Simulation summary

Q: What does rev-vdW-DF2 give for the band of the scissor of NH2 bonded to Si (3 modes per cell) at the reacting site before the step N-H* + Si(nPr)Cl3 → N-Si(nPr)Cl2* + HCl on β-Si3N4(0001) with 6.0 NH2 and 6.0 NH per nm² (1.5 nm² cell) (remark: such values missed their lab check in r2SCAN+rVV10)?
A: The harmonic wavenumber (intensity-weighted mean) is 1480 cm-1.

Task: estimate the r2SCAN+rVV10 result for the band of the O-H stretch of hydrogen-bonded OH bonded to Si (one mode per cell) at the reacting site after the step O-H* + Hf(NEtMe)4 → O-Hf(NEtMe)3* + HNEtMe on Si(100)-2×1 saturated with one OH and one H per dimer (OH groups aligned on one side of the row) (slab model with a cell area of 1.2 nm²) (remark: the product may have lower forms).
Answer: harmonic wavenumber 3067 cm-1 and harmonic wavenumber with D in place of H 2244 cm-1

Q: What does r2SCAN+rVV10 give for the band of the antisymmetric Si-O stretch of OH bonded to Si (mixed with the motion of the slab's own bonds; one mode per cell) on amorphous SiO₂ slab terminated with 2.1 O-Si(CH3)3 and 2.1 OH per nm² of surface (slab model with a cell area of 1.5 nm²) (remark: such values missed their lab check in r2SCAN+rVV10; one small patch, and a learned potential made the glass)?
A: The harmonic wavenumber is 1054 cm-1 and the harmonic wavenumber with D in place of H is 1019 cm-1.

Task: estimate the ωB97X-D3(BJ) result for gaseous PbOF⁺ (singlet, cation of: fluorooxolead) (remark: a ground state's spin is unsure).
Answer: harmonic wavenumber (mode 1 of 3 in ascending order) 214 cm-1, harmonic wavenumber (mode 2 of 3 in ascending order) 554 cm-1 and harmonic wavenumber (mode 3 of 3 in ascending order) 923 cm-1

Task: estimate the PBEsol at r2SCAN's lattice result for the Hᵢ–S_C center in 4H-silicon carbide (4H polytype, charge +1, Cs symmetry, local vibrational mode: the highest of 3, mainly a stretch of Si-H).
Answer: harmonic wavenumber 2057 cm-1

Q: What does GGA-PBEsol give for the band of the antisymmetric C-H stretch of CH3 bonded to Si (6 modes per cell) at the reacting site after the step SiMe3(NMe2) → SiMe3* + NMe2* on m-HfO₂(-111) surface without adsorbates (slab model with a cell area of 1.3 nm²) (remark: such values missed their lab check in r2SCAN+rVV10; the product may have lower forms)?
A: The harmonic wavenumber (intensity-weighted mean) is 3032 cm-1.

Q: What does GGA-PBEsol give for the band of the bend of OH bonded to three La (the 3rd highest in wavenumber of 6 such; one mode per cell) on hydroxylated hexagonal La₂O₃(0001) surface with 10.0 OH/nm² (slab model with a cell area of 1.2 nm²) (remark: such values missed their lab check in r2SCAN+rVV10; one of several forms of this termination)?
A: The harmonic wavenumber is 842 cm-1.

Task: estimate the r2SCAN+rVV10 result for the band of the umbrella of CH3 bonded to C (mixed with the wag of CH2 bonded to C and N; 3 modes per cell) at the reacting site after the step O-H* + Hf(NEtMe)4 → O-Hf(NEtMe)3* + HNEtMe on Ge(100)-(2×1), with one OH and one H on each dimer, and every OH on the same side of the row (1.3 nm² cell) (remark: the product may have lower forms).
Answer: harmonic wavenumber (intensity-weighted mean) 1386 cm-1

Q: What does GGA-PBEsol give for the band of the symmetric Si-C stretch of CH3 bonded to Ru and Si (mixed with the skeletal bend at Ru bonded to C, 9 Ru and Si; one mode per cell) at the reacting site before the step Cl* + SiMe3* → SiMe3Cl (earlier: SiMe3Cl dissociates at its bond to Cl) on bare Ru(0001) surface (slab model with a cell area of 1.0 nm²) (remark: such values missed their lab check in r2SCAN+rVV10)?
A: The harmonic wavenumber is 565 cm-1.

Task: estimate the RPBE at r2SCAN's lattice result for the Hᵢ–P_N center in gallium nitride (GaN) (charge -1, Cs symmetry, local vibrational mode: the 2nd highest of 3).
Answer: harmonic wavenumber 1335 cm-1

Task: estimate the ωB97X-D3(BJ) result for gaseous Re(NH2)⁺ (sextet, cation of: amidorhenium).
Answer: harmonic wavenumber (mode 1 of 6 in ascending order) 276 cm-1, harmonic wavenumber (mode 2 of 6 in ascending order) 712 cm-1, harmonic wavenumber (mode 3 of 6 in ascending order) 765 cm-1, harmonic wavenumber (mode 4 of 6 in ascending order) 1553 cm-1, harmonic wavenumber (mode 5 of 6 in ascending order) 3534 cm-1 and harmonic wavenumber (mode 6 of 6 in ascending order) 3637 cm-1

Task: estimate the r²SCAN result for the Hᵢ–V_Ga center in IGZO (InGaZnO₄) in P2/m (Ga and Zn ordered in rows, charge -2, Cs symmetry, local vibrational mode: the highest of 3, mainly a stretch of O-H).
Answer: harmonic wavenumber 3418 cm-1, harmonic wavenumber (D in place of the defect's H) 2490 cm-1 and harmonic wavenumber (¹⁸O in place of ¹⁶O at an O 0.98 Å from the defect's H) 3407 cm-1

Task: estimate the r2SCAN+rVV10 result for the band of the antisymmetric Mo-O stretch of O bonded to Mo (one mode per cell) at the reacting site after the step O-H* + MoO2Cl2 → O-MoO2Cl* + HCl on hydroxylated MgO(111), with 13.1 bridging OH per nm² (0.9 nm² cell) (remark: such values missed their lab check in r2SCAN+rVV10; the product may have lower forms).
Answer: harmonic wavenumber 951 cm-1 and harmonic wavenumber with D in place of H 946 cm-1

Q: What does ωB97X-D3(BJ) give for gaseous [(LiCl)2]⁻ (doublet, rearranged, anion of: lithium chloride dimer) (remark: the ion is at best metastable)?
A: The harmonic wavenumber (mode 1 of 6 in ascending order) is 49 cm-1, the harmonic wavenumber (mode 2 of 6 in ascending order) is 136 cm-1, the harmonic wavenumber (mode 3 of 6 in ascending order) is 139 cm-1, the harmonic wavenumber (mode 4 of 6 in ascending order) is 203 cm-1, the harmonic wavenumber (mode 5 of 6 in ascending order) is 435 cm-1 and the harmonic wavenumber (mode 6 of 6 in ascending order) is 659 cm-1.

Task: estimate the rev-vdW-DF2 result for the band of the rock of CH3 bonded to Si (mixed with the antisymmetric Si-C stretch of CH3 bonded to Si; the 3rd highest in wavenumber of 3 such; 3 modes per cell) at the reacting site after the step O-H* + SiMe3(NMe2) → O-SiMe3* + HNMe2 on hydroxylated bixbyite In2O3(111), with 3.4 bridging OH per nm² (1.8 nm² cell) (remark: such values missed their lab check in r2SCAN+rVV10; the product may have lower forms).
Answer: harmonic wavenumber (intensity-weighted mean) 660 cm-1

Q: What does ωB97X-D3(BJ) give for gaseous SeHBr⁻ (doublet, anion of: bromohydridoselenium)?
A: The harmonic wavenumber (mode 1 of 3 in ascending order) is 142 cm-1, the harmonic wavenumber (mode 2 of 3 in ascending order) is 381 cm-1 and the harmonic wavenumber (mode 3 of 3 in ascending order) is 2492 cm-1.

Q: What does GGA-PBEsol give for the band of the rock of SiH2 bonded to Cl and O (mixed with the twist of SiH2 bonded to Cl and O; one mode per cell) at the reacting site after the step O-H* + SiH2Cl2 → O-SiH2Cl* + HCl on hydroxylated (0001) surface of α-Al₂O₃ at a bridging OH coverage of 15.3 nm⁻² (slab model with a cell area of 1.4 nm²) (remark: such values missed their lab check in r2SCAN+rVV10; the product may have lower forms)?
A: The harmonic wavenumber is 652 cm-1.

Q: What does ωB97X-D3(BJ) give for gaseous TaClBr⁻ (triplet, anion of: bromochlorotantalum) (remark: a ground state's spin is unsure)?
A: The harmonic wavenumber (mode 1 of 4 in ascending order) is 52 cm-1, the harmonic wavenumber (mode 2 of 4 in ascending order) is 52 cm-1, the harmonic wavenumber (mode 3 of 4 in ascending order) is 221 cm-1 and the harmonic wavenumber (mode 4 of 4 in ascending order) is 334 cm-1.

Q: What does ωB97X-D3(BJ) give for gaseous ZrH2F⁺ (singlet, cation of: fluorodihydridozirconium)?
A: The harmonic wavenumber (mode 1 of 6 in ascending order) is 419 cm-1, the harmonic wavenumber (mode 2 of 6 in ascending order) is 456 cm-1, the harmonic wavenumber (mode 3 of 6 in ascending order) is 550 cm-1, the harmonic wavenumber (mode 4 of 6 in ascending order) is 784 cm-1, the harmonic wavenumber (mode 5 of 6 in ascending order) is 1868 cm-1 and the harmonic wavenumber (mode 6 of 6 in ascending order) is 1891 cm-1.

Q: What does RPBE at r2SCAN's lattice give for the O_P–Cd_In center in indium phosphide (InP) (charge 0, C3v symmetry, local vibrational mode: the 2nd highest of 2, in a phonon gap) (remark: its lab check passed, but had no case like this; the structure may be metastable in r2SCAN)?
A: The harmonic wavenumber (64-site cell, one k-point) is 222 cm-1.